Relaxed structures from a DFT study of interstitial Al at the C core of the basal 30° Shockley partial in SiC (P63mc)

They can include metastable forms and reference structures, such as a clean host or a free molecule. Learned potentials proposed many of the starting structures, and made any amorphous part.

The defect in the dipole's cell (AlC448Si448, charge -1), relaxed in r2SCAN:
897
Lattice="19.1785 -20.1684 -0.681 18.2296 20.1684 0.7312 0 0 12.3107" pbc="T T T"
Si 20.821 -2.201 0.137
C 15.366 -0.347 0.084
C 17.262 -17.958 0.189
Si 20.824 -17.332 0.188
C 20.876 -15.441 0.244
C 20.901 -5.355 0.246
Si 19.109 -4.731 0.234
C 19.058 -2.838 0.163
C 24.437 -2.801 0.189
Si 15.482 -2.225 0.195
Si 26.211 -2.138 0.2
C 15.546 -15.436 0.286
Si 19.105 -14.809 0.258
C 19.134 -12.914 0.29
C 24.488 -12.919 0.309
Si 15.581 -12.288 0.326
Si 20.919 -12.289 0.29
C 15.591 -10.404 0.327
C 20.929 -10.398 0.302
Si 17.367 -9.772 0.304
Si 22.712 -9.761 0.322
C 17.361 -7.88 0.287
C 22.707 -7.86 0.318
Si 15.58 -7.258 0.304
Si 20.92 -7.244 0.286
C 15.56 -5.375 0.277
Si 13.778 -4.742 0.319
Si 24.476 -4.697 0.28
C 13.727 -2.847 0.276
C 13.802 -12.904 0.367
Si 26.281 -12.306 0.353
C 10.257 -10.387 0.433
C 26.283 -10.401 0.381
Si 12.036 -9.769 0.38
Si 28.068 -9.77 0.447
C 12.034 -7.888 0.363
Si 10.257 -7.269 0.425
Si 26.285 -7.212 0.391
C 10.257 -5.395 0.438
C 26.283 -5.3 0.36
C 28.066 -7.856 0.475
Si 8.487 -4.763 0.513
Si 29.896 -4.701 0.544
Si 10.259 -2.263 0.497
C 10.259 -0.438 0.51
C 31.673 -5.353 0.597
C 8.492 -2.885 0.568
C 29.94 -2.803 0.605
C 3.223 -2.841 0.664
Si 5.006 -2.215 0.65
Si 31.752 -2.194 0.69
C 5.082 -0.321 0.735
Si 8.606 0.263 0.703
C 31.877 -0.298 0.837
Si 3.327 0.314 0.766
Si 35.416 0.32 0.836
Si 30.141 0.343 0.912
C 3.412 2.205 0.862
C 8.762 2.151 0.948
Si 6.999 2.808 0.914
C 30.2 2.242 1.027
Si 33.734 2.844 0.961
C 7.058 4.702 0.984
Si 5.282 5.347 0.956
Al 11.592 0.892 1.123
Si 28.479 2.973 1.145
Si 10.678 5.277 1.101
Si 32.013 5.375 1.072
C 10.682 7.201 1.116
C 12.477 4.706 1.246
C 28.489 4.828 1.167
Si 26.709 5.423 1.245
C 26.708 7.301 1.237
Si 12.472 7.835 1.207
Si 28.486 7.909 1.177
C 12.462 9.745 1.215
Si 24.928 10.406 1.233
C 24.932 12.289 1.228
Si 12.472 12.919 1.248
C 25.002 2.253 1.319
C 23.184 4.754 1.327
Si 16.077 5.342 1.334
Si 21.405 5.372 1.348
C 16.052 7.242 1.284
C 21.385 7.265 1.314
Si 17.825 7.872 1.307
Si 23.154 7.9 1.289
C 17.818 9.763 1.295
C 23.151 9.78 1.271
Si 14.246 10.382 1.263
Si 19.596 10.398 1.296
C 14.252 12.287 1.283
C 19.604 12.292 1.303
Si 17.827 12.913 1.31
Si 23.161 12.915 1.274
C 17.852 14.804 1.34
C 23.178 14.798 1.304
Si 16.08 15.436 1.339
Si 21.413 15.435 1.339
Si 25.077 0.353 1.44
C 14.438 2.131 1.437
C 19.715 2.213 1.43
Si 17.921 2.829 1.433
Si 23.226 2.865 1.376
C 17.869 4.721 1.361
C 16.13 17.332 1.4
Si 17.92 17.963 1.416
C 23.349 -0.298 1.53
Si 19.81 0.318 1.535
C 17.996 19.858 1.492
C 18.064 -0.327 1.573
C 19.92 -17.959 1.714
Si 18.158 -17.33 1.736
C 16.4 -2.856 1.734
C 21.736 -2.824 1.698
Si 18.153 -2.213 1.689
Si 23.505 -2.182 1.692
Si 14.493 0.254 1.653
C 18.207 -15.44 1.792
Si 16.44 -14.806 1.824
Si 21.779 -14.812 1.793
C 21.809 -12.914 1.826
Si 18.247 -12.291 1.834
Si 23.598 -12.291 1.847
C 18.258 -10.404 1.84
Si 20.037 -9.768 1.838
C 20.032 -7.873 1.826
Si 18.249 -7.255 1.82
C 18.231 -5.369 1.784
C 23.585 -5.335 1.821
Si 16.445 -4.744 1.797
Si 21.786 -4.719 1.778
C 27.209 -2.722 1.819
C 16.466 -12.914 1.856
Si 12.921 -12.274 1.917
C 12.927 -10.398 1.91
C 23.606 -10.394 1.867
Si 14.703 -9.774 1.87
Si 25.391 -9.76 1.911
C 14.7 -7.888 1.853
C 25.388 -7.847 1.919
Si 12.921 -7.271 1.891
Si 23.598 -7.23 1.861
C 12.911 -5.394 1.879
Si 27.193 -4.655 1.905
Si 12.857 -2.236 1.856
C 12.803 -0.403 1.914
Si 12.864 3.006 1.915
Si 9.365 -9.769 1.98
C 9.364 -7.893 1.968
Si 7.592 -7.269 2.029
Si 28.966 -7.226 2.033
Si 11.135 -4.774 1.975
C 11.11 -2.891 2.023
C 7.6 -5.395 2.055
C 28.976 -5.319 2.051
Si 5.839 -4.745 2.112
Si 7.65 -2.245 2.14
Si 29.052 -2.161 2.145
Si 32.581 -4.725 2.16
C 5.867 -2.854 2.173
C 32.63 -2.827 2.228
Si 2.348 -2.207 2.214
Si 34.429 -2.203 2.266
C 7.743 -0.354 2.251
C 2.416 -0.312 2.285
Si 0.662 0.318 2.31
Si 5.985 0.297 2.296
Si 27.636 0.551 2.35
C 34.515 -0.307 2.363
Si 32.758 0.328 2.402
C 6.09 2.187 2.432
Si 4.321 2.827 2.421
C 29.274 -0.294 2.456
C 32.84 2.218 2.495
C 4.375 4.72 2.48
Si 7.985 5.311 2.545
Si 9.711 2.726 2.564
Si 31.089 2.861 2.568
C 9.778 4.641 2.613
C 31.121 4.75 2.617
C 7.999 7.224 2.576
Si 9.788 7.848 2.643
C 27.621 2.37 2.708
Si 29.367 5.42 2.698
C 29.374 7.297 2.708
C 9.783 9.756 2.674
Si 11.568 10.388 2.743
C 11.478 1.986 2.792
Si 25.853 2.919 2.829
C 25.828 4.793 2.802
Si 13.397 5.304 2.827
Si 24.054 5.398 2.85
C 13.381 7.23 2.763
C 24.043 7.284 2.826
Si 15.152 7.861 2.813
Si 25.817 7.907 2.782
C 15.146 9.759 2.808
C 20.487 9.771 2.834
C 25.815 9.782 2.764
Si 16.925 10.392 2.832
Si 22.262 10.405 2.814
C 11.569 12.298 2.771
C 16.932 12.29 2.845
C 22.269 12.294 2.815
Si 15.152 12.912 2.831
Si 20.496 12.916 2.842
C 22.364 2.23 2.934
C 15.217 4.718 2.88
C 20.531 4.735 2.898
Si 18.746 5.357 2.895
C 18.722 7.254 2.854
Si 20.493 7.884 2.85
C 15.178 14.806 2.862
C 20.517 14.803 2.872
Si 18.749 15.436 2.888
C 18.793 17.33 2.944
C 26.058 -0.247 2.994
Si 22.453 0.335 3.049
C 17.083 2.202 2.996
Si 15.273 2.818 2.976
Si 20.583 2.846 2.957
C 20.71 -0.313 3.095
Si 17.192 0.308 3.11
C 19.061 -2.838 3.242
Si 20.821 -2.2 3.216
C 15.476 -0.357 3.164
C 17.261 -17.958 3.266
Si 20.821 -17.331 3.266
C 20.875 -15.441 3.323
Si 19.104 -14.809 3.335
C 20.902 -5.356 3.324
Si 19.11 -4.732 3.312
C 24.452 -2.787 3.265
Si 15.521 -2.237 3.277
Si 26.238 -2.118 3.283
C 15.546 -15.435 3.363
C 13.803 -12.905 3.445
C 19.134 -12.914 3.368
C 24.491 -12.921 3.386
Si 15.582 -12.29 3.403
Si 20.919 -12.289 3.367
C 15.593 -10.408 3.403
C 20.929 -10.399 3.38
Si 17.37 -9.776 3.381
Si 22.712 -9.763 3.4
C 12.036 -7.899 3.44
C 17.368 -7.886 3.365
C 22.707 -7.862 3.396
Si 15.59 -7.27 3.382
Si 20.92 -7.245 3.364
C 15.579 -5.392 3.355
C 26.284 -5.299 3.436
Si 13.802 -4.776 3.399
Si 24.482 -4.69 3.357
C 13.78 -2.903 3.36
Si 11.843 0.148 3.439
C 10.255 -10.389 3.511
C 26.284 -10.402 3.458
Si 12.037 -9.777 3.457
Si 28.069 -9.769 3.524
Si 10.254 -7.292 3.498
Si 26.286 -7.212 3.468
C 10.251 -5.429 3.512
C 28.066 -7.855 3.553
Si 8.482 -4.789 3.594
Si 29.894 -4.702 3.626
Si 10.245 -2.337 3.629
C 31.672 -5.352 3.675
C 8.479 -2.916 3.659
C 3.213 -2.844 3.74
C 29.936 -2.804 3.695
Si 4.991 -2.218 3.725
Si 31.747 -2.189 3.775
C 5.05 -0.324 3.801
Si 3.308 0.314 3.836
Si 8.594 0.259 3.849
C 31.858 -0.294 3.933
Si 35.417 0.32 3.912
C 3.407 2.205 3.94
Si 30.101 0.351 4.007
Si 7.017 2.803 4.004
Si 33.733 2.845 4.038
Si 5.288 5.344 4.034
C 8.793 2.137 4.056
C 30.203 2.24 4.111
C 7.068 4.697 4.063
Si 32.014 5.374 4.149
Si 7.106 7.86 4.112
C 10.223 -0.523 4.215
Si 28.473 2.929 4.232
C 28.484 4.804 4.248
Si 10.691 5.308 4.196
C 10.682 7.222 4.19
Si 12.652 2.852 4.299
Si 26.71 5.417 4.323
C 26.708 7.296 4.314
Si 12.475 7.85 4.278
Si 28.485 7.908 4.255
C 12.463 9.755 4.293
C 23.15 9.779 4.348
Si 14.248 10.387 4.34
Si 24.927 10.404 4.31
C 24.931 12.285 4.306
Si 12.472 12.92 4.326
C 25.002 2.262 4.394
C 12.472 4.746 4.37
C 17.878 4.725 4.448
C 23.184 4.755 4.405
Si 16.088 5.351 4.413
Si 21.405 5.373 4.426
C 16.057 7.249 4.367
C 21.384 7.266 4.392
Si 17.829 7.875 4.387
Si 23.153 7.899 4.367
C 17.82 9.766 4.373
Si 19.597 10.399 4.374
C 14.253 12.29 4.361
C 19.605 12.293 4.381
Si 17.828 12.914 4.388
Si 23.16 12.912 4.351
C 17.852 14.804 4.418
C 23.174 14.794 4.38
Si 16.08 15.436 4.417
Si 21.409 15.432 4.416
Si 25.116 0.37 4.502
C 14.428 2.155 4.519
C 19.73 2.214 4.518
Si 17.943 2.834 4.517
Si 23.227 2.866 4.452
C 16.13 17.332 4.476
Si 17.919 17.963 4.493
C 23.369 -0.288 4.592
Si 19.824 0.319 4.624
C 17.995 19.858 4.569
C 18.086 -0.326 4.669
Si 14.591 0.274 4.679
C 19.917 -17.96 4.791
Si 18.156 -17.33 4.813
C 16.416 -2.861 4.822
C 21.74 -2.821 4.775
Si 18.166 -2.214 4.773
Si 23.51 -2.174 4.765
C 12.908 -0.413 4.816
C 18.206 -15.44 4.869
Si 16.439 -14.806 4.902
Si 21.779 -14.811 4.871
C 16.465 -12.914 4.934
C 21.81 -12.913 4.904
Si 18.247 -12.291 4.913
Si 23.6 -12.293 4.925
C 18.258 -10.405 4.919
C 23.607 -10.395 4.945
Si 14.708 -9.782 4.948
Si 20.038 -9.77 4.917
C 14.71 -7.902 4.93
C 20.034 -7.875 4.905
Si 18.252 -7.258 4.898
Si 23.599 -7.23 4.937
C 18.236 -5.372 4.864
C 23.586 -5.335 4.896
Si 16.453 -4.75 4.878
Si 21.788 -4.717 4.855
C 27.199 -2.731 4.9
Si 12.908 -2.299 4.904
Si 12.921 -12.275 4.995
C 12.928 -10.4 4.989
Si 25.392 -9.76 4.988
C 25.389 -7.847 4.997
Si 12.933 -7.297 4.968
C 12.937 -5.436 4.955
Si 11.163 -4.849 5.034
Si 27.19 -4.659 4.983
C 11.185 -3.021 5.05
Si 9.364 -9.771 5.06
C 9.364 -7.896 5.051
Si 7.59 -7.275 5.109
Si 28.965 -7.227 5.111
C 7.592 -5.403 5.135
C 28.974 -5.322 5.13
Si 5.83 -4.753 5.189
Si 32.583 -4.726 5.237
C 5.843 -2.866 5.247
Si 7.606 -2.248 5.208
Si 29.023 -2.149 5.224
C 32.635 -2.83 5.304
Si 2.345 -2.208 5.293
Si 34.432 -2.203 5.343
C 7.61 -0.357 5.3
C 2.413 -0.313 5.365
C 34.523 -0.308 5.439
Si 0.658 0.318 5.39
Si 5.918 0.302 5.364
C 29.161 -0.263 5.517
Si 32.771 0.329 5.471
C 6.083 2.188 5.506
Si 4.318 2.832 5.498
C 32.844 2.22 5.573
Si 9.816 2.739 5.635
Si 31.093 2.863 5.642
C 4.375 4.722 5.557
Si 7.994 5.307 5.624
C 9.782 4.654 5.687
C 31.123 4.751 5.694
C 8.002 7.223 5.655
Si 9.789 7.851 5.721
C 11.676 2.163 5.841
C 27.592 2.374 5.782
Si 29.369 5.422 5.767
C 13.382 7.246 5.84
C 29.374 7.298 5.783
C 9.784 9.758 5.754
C 25.815 9.78 5.842
Si 11.568 10.391 5.822
C 10.254 -0.522 5.938
Si 25.838 2.93 5.904
C 15.193 4.714 5.949
C 25.822 4.799 5.882
Si 13.389 5.348 5.882
Si 24.051 5.402 5.928
C 18.724 7.255 5.934
C 24.041 7.286 5.904
Si 15.158 7.87 5.892
Si 20.494 7.884 5.93
Si 25.816 7.906 5.859
C 15.147 9.763 5.887
C 20.487 9.772 5.912
Si 16.927 10.394 5.909
Si 22.263 10.405 5.892
C 11.569 12.3 5.85
C 16.933 12.291 5.922
C 22.27 12.293 5.894
Si 15.153 12.912 5.91
Si 20.496 12.915 5.921
C 15.179 14.805 5.94
C 22.371 2.23 6.016
Si 15.269 2.817 6.038
Si 20.589 2.847 6.042
C 20.535 4.736 5.98
Si 18.75 5.359 5.977
C 20.517 14.802 5.951
Si 18.748 15.435 5.967
C 18.791 17.33 6.023
C 25.951 -0.285 6.051
Si 22.468 0.336 6.123
Si 27.591 0.555 6.145
C 17.069 2.203 6.068
C 15.46 -0.352 6.243
C 20.723 -0.312 6.18
Si 11.897 0.273 6.168
Si 17.187 0.306 6.191
C 17.26 -17.958 6.345
Si 20.818 -17.331 6.342
C 19.067 -2.838 6.325
C 24.436 -2.8 6.344
Si 20.828 -2.2 6.297
C 15.546 -15.435 6.442
C 20.874 -15.441 6.399
Si 19.103 -14.809 6.413
C 19.134 -12.914 6.446
Si 20.919 -12.289 6.445
C 17.368 -7.886 6.444
Si 20.921 -7.245 6.442
C 15.579 -5.391 6.434
C 20.904 -5.356 6.402
Si 19.113 -4.732 6.392
Si 24.476 -4.696 6.436
C 13.783 -2.9 6.436
Si 15.525 -2.236 6.356
Si 26.211 -2.137 6.355
C 13.802 -12.905 6.524
C 24.494 -12.925 6.464
Si 15.581 -12.29 6.483
C 15.592 -10.408 6.484
C 20.93 -10.398 6.458
C 26.284 -10.402 6.536
Si 12.036 -9.777 6.537
Si 17.37 -9.776 6.46
Si 22.712 -9.762 6.477
C 12.034 -7.9 6.519
C 22.708 -7.861 6.473
Si 15.59 -7.27 6.46
Si 26.285 -7.212 6.547
C 26.282 -5.3 6.515
Si 13.801 -4.78 6.474
Si 10.267 -2.325 6.515
C 10.255 -10.391 6.591
Si 28.069 -9.769 6.603
C 28.066 -7.855 6.632
Si 10.254 -7.288 6.582
C 10.253 -5.422 6.589
Si 8.485 -4.781 6.661
Si 29.895 -4.701 6.699
C 8.493 -2.903 6.7
Si 8.657 0.246 6.748
C 31.673 -5.352 6.753
C 3.211 -2.845 6.82
C 29.94 -2.802 6.76
Si 4.988 -2.219 6.804
Si 31.752 -2.194 6.846
C 5.039 -0.326 6.886
Si 3.301 0.314 6.921
C 31.878 -0.298 6.992
Si 35.414 0.32 6.992
C 3.401 2.205 7.013
Si 30.141 0.343 7.067
C 8.842 2.116 7.095
Si 7.039 2.788 7.066
Si 33.733 2.845 7.117
C 7.076 4.687 7.137
Si 5.292 5.339 7.111
C 30.2 2.242 7.183
Si 32.012 5.374 7.227
Si 7.107 7.86 7.188
Si 28.479 2.973 7.301
C 28.489 4.828 7.322
Si 10.695 5.3 7.256
C 10.687 7.216 7.268
Si 28.485 7.906 7.334
Si 12.545 2.813 7.407
C 12.5 4.701 7.396
Si 26.709 5.422 7.401
C 16.053 7.244 7.444
C 26.707 7.299 7.393
Si 12.473 7.852 7.359
Si 23.154 7.899 7.446
C 12.463 9.755 7.372
C 23.15 9.779 7.427
Si 14.248 10.387 7.419
Si 24.927 10.404 7.39
C 14.253 12.29 7.439
C 24.93 12.285 7.388
Si 12.472 12.92 7.404
Si 23.159 12.911 7.431
C 25.004 2.253 7.477
Si 23.229 2.866 7.535
C 17.867 4.725 7.524
C 23.185 4.754 7.485
Si 16.074 5.344 7.488
Si 21.406 5.373 7.506
C 21.386 7.266 7.471
Si 17.828 7.873 7.465
C 17.819 9.765 7.452
Si 19.596 10.398 7.452
C 19.604 12.293 7.459
Si 17.828 12.914 7.467
C 17.852 14.804 7.497
C 23.173 14.793 7.461
Si 16.08 15.436 7.495
Si 21.408 15.432 7.495
Si 25.078 0.353 7.599
C 14.36 2.188 7.562
C 19.716 2.215 7.596
Si 17.925 2.834 7.597
C 16.129 17.332 7.556
Si 17.918 17.962 7.573
C 17.993 19.858 7.65
C 12.776 -0.38 7.705
C 18.072 -0.324 7.75
C 23.351 -0.298 7.69
Si 14.515 0.293 7.721
Si 19.816 0.319 7.704
C 19.918 -17.959 7.869
Si 18.157 -17.329 7.891
C 18.206 -15.44 7.947
Si 21.779 -14.812 7.946
C 18.233 -5.37 7.942
Si 21.787 -4.719 7.935
C 16.41 -2.855 7.902
C 21.738 -2.824 7.858
Si 12.866 -2.259 7.943
Si 18.161 -2.212 7.853
Si 23.507 -2.182 7.85
Si 16.439 -14.806 7.98
C 16.466 -12.914 8.013
C 21.81 -12.914 7.981
Si 18.247 -12.291 7.991
Si 23.599 -12.292 8.001
C 18.258 -10.404 7.998
C 23.606 -10.395 8.021
Si 14.703 -9.775 8.027
Si 20.037 -9.769 7.994
C 14.699 -7.889 8.007
C 20.033 -7.874 7.982
Si 12.918 -7.274 8.045
Si 18.251 -7.256 7.976
Si 23.599 -7.23 8.017
C 12.907 -5.397 8.028
C 23.586 -5.335 7.977
Si 16.449 -4.746 7.958
C 27.209 -2.722 7.974
Si 12.921 -12.274 8.074
C 12.927 -10.398 8.069
Si 9.365 -9.768 8.139
Si 25.391 -9.759 8.066
C 9.365 -7.891 8.131
C 25.388 -7.847 8.074
Si 11.133 -4.767 8.102
Si 27.193 -4.655 8.06
C 11.107 -2.866 8.098
Si 7.592 -7.267 8.187
Si 28.966 -7.226 8.189
C 7.6 -5.391 8.211
C 28.976 -5.319 8.207
Si 5.838 -4.746 8.265
Si 32.581 -4.725 8.316
C 5.866 -2.856 8.317
Si 7.646 -2.244 8.267
Si 29.052 -2.161 8.301
C 7.736 -0.357 8.312
C 32.63 -2.827 8.384
Si 2.346 -2.208 8.372
Si 34.429 -2.203 8.422
C 2.411 -0.313 8.447
Si 5.978 0.294 8.407
C 34.515 -0.307 8.521
Si 0.659 0.318 8.47
Si 27.638 0.551 8.506
C 29.275 -0.294 8.612
Si 32.759 0.328 8.558
C 6.085 2.183 8.562
Si 4.318 2.826 8.564
C 4.375 4.719 8.632
C 32.84 2.218 8.651
Si 9.772 2.731 8.705
Si 31.089 2.861 8.723
Si 7.99 5.311 8.699
C 8.001 7.225 8.732
C 9.781 4.652 8.756
C 31.121 4.75 8.773
Si 9.789 7.847 8.8
C 9.784 9.755 8.831
C 11.625 2.165 8.893
C 27.622 2.37 8.864
Si 29.367 5.42 8.854
C 13.37 7.223 8.916
C 29.374 7.297 8.864
Si 25.817 7.908 8.938
C 25.816 9.782 8.921
Si 11.568 10.389 8.901
C 11.569 12.299 8.928
Si 25.854 2.919 8.985
C 15.183 4.707 9.029
C 25.829 4.793 8.959
Si 13.382 5.314 8.955
Si 24.056 5.399 9.006
C 18.723 7.254 9.012
C 24.044 7.285 8.982
Si 15.15 7.857 8.969
Si 20.493 7.884 9.007
C 15.142 9.755 8.964
C 20.487 9.771 8.99
Si 16.924 10.39 8.988
Si 22.262 10.405 8.971
C 16.931 12.289 9
C 22.269 12.294 8.973
Si 15.152 12.912 8.988
Si 20.496 12.915 8.999
C 15.177 14.806 9.019
C 20.517 14.802 9.03
Si 18.749 15.435 9.046
Si 11.857 0.289 9.096
C 17.03 2.202 9.142
C 22.363 2.23 9.093
Si 15.218 2.814 9.113
Si 20.581 2.847 9.118
C 20.53 4.736 9.057
Si 18.744 5.359 9.054
C 18.792 17.329 9.102
C 26.06 -0.247 9.151
Si 22.452 0.335 9.21
C 15.387 -0.334 9.305
C 20.708 -0.313 9.259
Si 17.14 0.306 9.261
C 17.262 -17.958 9.422
Si 20.823 -17.332 9.419
C 19.059 -2.838 9.405
C 24.454 -2.788 9.421
Si 15.493 -2.224 9.423
Si 20.821 -2.2 9.377
Si 26.24 -2.118 9.439
C 15.547 -15.435 9.519
C 20.875 -15.441 9.476
Si 19.104 -14.809 9.49
C 19.134 -12.914 9.524
C 24.488 -12.918 9.541
Si 20.919 -12.289 9.522
C 20.929 -10.398 9.535
Si 17.368 -9.773 9.537
C 17.364 -7.883 9.52
Si 15.584 -7.264 9.537
Si 20.92 -7.245 9.52
C 15.568 -5.384 9.509
C 20.901 -5.355 9.481
Si 13.788 -4.761 9.544
Si 19.109 -4.731 9.47
Si 24.482 -4.69 9.513
C 13.751 -2.883 9.488
C 13.803 -12.904 9.601
Si 15.581 -12.288 9.56
C 15.591 -10.404 9.561
C 26.283 -10.401 9.613
Si 12.035 -9.769 9.614
Si 22.711 -9.762 9.555
C 12.033 -7.887 9.597
C 22.706 -7.862 9.551
Si 26.286 -7.212 9.623
C 26.285 -5.3 9.591
C 10.256 -10.386 9.668
Si 28.069 -9.771 9.681
C 28.066 -7.856 9.708
Si 10.257 -7.268 9.654
C 10.256 -5.391 9.661
Si 8.487 -4.761 9.743
Si 10.25 -2.269 9.688
C 10.26 -0.401 9.729
C 31.672 -5.353 9.831
Si 29.894 -4.702 9.782
C 8.49 -2.88 9.79
C 3.222 -2.841 9.895
C 29.936 -2.805 9.85
Si 5.005 -2.216 9.878
Si 31.747 -2.189 9.93
C 5.078 -0.322 9.946
Si 8.576 0.285 9.885
Si 3.324 0.314 9.988
C 31.858 -0.295 10.089
Si 35.418 0.32 10.07
C 3.41 2.204 10.089
C 8.741 2.16 10.145
Si 6.99 2.813 10.128
Si 30.101 0.351 10.162
Si 33.734 2.845 10.194
C 7.057 4.705 10.211
Si 5.282 5.349 10.186
C 30.203 2.24 10.267
Si 10.68 5.291 10.338
Si 32.014 5.375 10.305
C 10.682 7.21 10.347
Si 7.103 7.862 10.265
Si 28.474 2.929 10.388
C 28.485 4.804 10.404
Si 12.468 7.843 10.438
Si 28.486 7.911 10.411
C 12.462 9.748 10.449
C 25.002 2.262 10.55
Si 12.464 2.759 10.515
C 12.474 4.664 10.476
Si 26.712 5.418 10.479
C 16.05 7.238 10.52
C 21.386 7.267 10.548
C 26.709 7.298 10.47
Si 17.825 7.87 10.542
Si 23.154 7.9 10.523
C 17.817 9.762 10.529
C 23.151 9.78 10.504
Si 14.246 10.383 10.496
Si 19.595 10.397 10.53
Si 24.928 10.407 10.467
C 14.252 12.287 10.516
C 19.603 12.292 10.537
C 24.932 12.29 10.464
Si 12.471 12.919 10.482
Si 17.827 12.912 10.545
Si 23.161 12.915 10.508
C 23.178 14.798 10.537
Si 23.228 2.867 10.608
C 17.862 4.721 10.599
C 23.185 4.755 10.56
Si 16.067 5.337 10.568
Si 21.406 5.374 10.581
C 17.852 14.803 10.575
Si 16.081 15.436 10.573
Si 21.413 15.434 10.572
C 16.131 17.332 10.633
C 12.741 -0.392 10.732
C 23.37 -0.289 10.748
Si 25.117 0.37 10.658
C 14.305 2.183 10.657
C 19.706 2.213 10.668
Si 17.912 2.829 10.669
Si 17.92 17.963 10.65
C 17.996 19.858 10.728
C 18.042 -0.326 10.819
Si 14.442 0.291 10.83
Si 19.796 0.317 10.777
C 19.923 -17.96 10.947
C 21.741 -2.822 10.931
Si 18.144 -2.213 10.927
Si 23.51 -2.174 10.921
Si 18.159 -17.33 10.969
C 18.207 -15.441 11.025
Si 21.778 -14.81 11.025
C 18.226 -5.367 11.019
Si 16.438 -4.74 11.032
Si 21.788 -4.717 11.011
C 16.387 -2.85 10.973
Si 12.849 -2.243 11.017
Si 16.44 -14.806 11.058
C 16.466 -12.913 11.09
C 21.808 -12.912 11.059
Si 18.247 -12.29 11.068
Si 23.597 -12.29 11.079
C 12.927 -10.395 11.145
C 18.257 -10.403 11.075
C 23.606 -10.393 11.1
Si 14.703 -9.772 11.104
Si 20.036 -9.768 11.072
Si 25.391 -9.759 11.144
C 14.699 -7.887 11.085
C 20.03 -7.873 11.06
Si 12.922 -7.267 11.124
Si 18.247 -7.253 11.053
Si 23.599 -7.23 11.093
C 12.912 -5.391 11.108
C 23.586 -5.335 11.051
Si 27.19 -4.659 11.139
C 27.2 -2.732 11.055
Si 12.922 -12.272 11.15
Si 9.367 -9.762 11.215
C 9.368 -7.88 11.205
C 25.388 -7.847 11.152
Si 11.137 -4.771 11.194
C 11.114 -2.904 11.212
Si 7.594 -7.261 11.263
Si 28.965 -7.228 11.266
C 7.602 -5.385 11.288
C 28.974 -5.323 11.285
Si 5.839 -4.742 11.344
Si 11.062 0.138 11.306
Si 32.583 -4.726 11.392
C 5.865 -2.854 11.401
Si 2.354 -2.207 11.448
Si 7.64 -2.228 11.363
Si 29.023 -2.149 11.38
C 7.69 -0.338 11.437
C 32.635 -2.83 11.459
Si 34.432 -2.203 11.498
C 2.43 -0.312 11.521
Si 0.669 0.318 11.546
Si 5.964 0.304 11.506
C 34.523 -0.308 11.595
Si 32.771 0.329 11.626
C 6.079 2.194 11.649
Si 4.316 2.831 11.648
C 29.161 -0.263 11.672
C 32.844 2.22 11.729
Si 9.67 2.747 11.742
C 4.372 4.723 11.711
C 11.344 1.954 11.75
Si 31.093 2.863 11.797
C 9.755 4.655 11.834
C 31.123 4.751 11.849
Si 7.975 5.318 11.777
C 7.994 7.229 11.81
C 27.592 2.374 11.937
Si 29.369 5.423 11.923
C 29.375 7.299 11.938
Si 9.787 7.843 11.88
C 9.783 9.753 11.909
C 25.823 4.8 12.037
Si 13.375 5.299 12.024
C 13.369 7.213 11.989
Si 15.148 7.854 12.045
Si 25.818 7.909 12.015
C 15.141 9.752 12.041
C 25.818 9.785 11.997
Si 11.568 10.385 11.979
Si 22.263 10.406 12.048
C 11.568 12.296 12.005
C 22.27 12.295 12.049
Si 25.839 2.93 12.059
C 15.179 4.696 12.11
C 20.531 4.735 12.131
Si 18.745 5.356 12.128
Si 24.052 5.403 12.083
C 18.723 7.253 12.087
C 24.043 7.288 12.059
Si 20.493 7.884 12.084
C 20.487 9.771 12.067
Si 16.922 10.389 12.065
C 16.931 12.288 12.078
Si 15.152 12.91 12.065
Si 20.496 12.916 12.076
C 15.178 14.804 12.096
C 20.519 14.804 12.106
Si 18.751 15.436 12.122
C 25.951 -0.285 12.206
C 17.031 2.199 12.215
C 22.365 2.23 12.167
Si 15.219 2.8 12.183
Si 20.581 2.845 12.19
C 18.797 17.331 12.179
C 20.714 -0.314 12.324
Si 17.125 0.303 12.341
Si 22.461 0.335 12.273
Si 27.591 0.555 12.3
